silicon monoselenide in Imma by GW (G₀W₀@HSE06) → calculated lowest direct bandgap 1.301 eV
GaAlNa4F10 in C2/m by CAM-B3LYP → calculated lowest direct bandgap 11.41 eV, median of the optical transition energies 21.77 eV
InAl4P2Sb3 in Imm2, -0.75% uniaxial strain along [001] by r2SCAN+rVV10 → calculated lowest direct bandgap 1.043 eV
LuInC3N6 in R3 by DD-RSH-CAM → calculated lowest direct bandgap 5.342 eV, median of the optical transition energies 9.585 eV